PBEsol on HSE06 geometries gives the N_O–Cl_O complex in monoclinic ZrO2 (P21/c, No. 14) (charge +1, spin 1/2, on the O site with 3 Zr at a mean 2.09 Å and the O site with 3 Zr at a mean 2.09 Å, about C1 symmetry, nucleus: Cl with 3 Zr at 2.42 to 2.63 Å and 3 O at 2.65 to 2.71 Å, part of the defect, 2.8 Å from the atom with the most spin) (remark: this charge is never the stable one) a ³⁵Cl nuclear quadrupole coupling constant e²qQ/h of 9.38 MHz and a Voronoi spin population of the atom of 0.002 electrons.